Calculated properties

| crystal | symmetry | theory | average distance from the Te site to its 2 nearest neighbors [Å] |
|---|---|---|---|
| C7H7NO2Te4 | P21/c | r2SCAN+D3(BJ) | 2.096 |
| C4H9PO4Te | Pc | HSE06+D3 | 2.131 |